HSE06 gives hexagonal YAuO₂ in P6₃/mmc a calculated band gap of 3.65 eV.
HSE06 gives KAlMo2O8 in P-3m1 a calculated band gap of 5.60 eV.
HSE06 predicts that orthorhombic Li₂MgBr₄ in Cmmm has a calculated band gap of 5.84 eV.
DD-RSH-CAM with spin-orbit coupling gives monoclinic KYBeF₆ in P2₁/m a calculated band gap of 14.11 eV.